compound & space group & method & calculated electronic band gap [eV] \\
\hline
Al16Cu16GeTe16S15 & P1 & B3LYP & 1.41 \\